DFT results

We ran rev-vdW-DF2 on Hf(NH2)F4(a) → Hf(NH)F4(a) + H(a) on HfN(100)-Hf/N (remark: this method missed its lab check) and found that its activation energy from the adsorbed reactant is 1.27 eV. When a Zn atom (neighbours O at 1.90, 1.94 and 2.05 Å; H at 1.68 Å; nearest metal Zn at 2.74 Å; 1.68 Å from the defect) at an O vacancy holding two H (charge +2; as one H on metal and a hydroxyl; the missing O was bonded to 1 In, 1 Ga and 2 Zn; nearest metals Zn at 2.0 Å, Zn at 2.0 Å, In at 2.2 Å, Ga at 2.4 Å and Zn at 3.4 Å) in amorphous 1:1:2 indium-gallium-zinc oxide is calculated with HSE06 ΔSCF on r2SCAN geometries (remark: not checked against measurements; a learned potential made the glass; without the cell's charged background, about 0.2 eV higher per unit of positive charge), the Zn 2p core-level binding energy shift relative to the Zn average in the defect-free film is 0.49 eV.